First-principles data

rev-vdW-DF2 gives Sc(acac)3 adsorbed on Al/Sc-terminated Al3Sc(111) precovered with 1.5 acac per nm² (2.03 nm² cell, acac: acetylacetonate) a shortest Sc–Al bond length between adsorbate and surface of 3.08 Å, a shortest C–Sc bond length between adsorbate and surface of 2.43 Å, a shortest O–Al bond length between adsorbate and surface of 1.87 Å, a shortest C–Al bond length between adsorbate and surface of 2.17 Å, a shortest O–Sc bond length between adsorbate and surface of 2.27 Å and a r$_{max}$(C–C), adsorbate-internal bonds of 1.52 Å.